Calculated properties

crystal, space group, functional, remark, maximum zone-center phonon frequency (no LO-TO splitting) [cm-1]
Ca5(BO3)3F, "Cm, #8", DFT (r2SCAN), without LO-TO splitting, 1341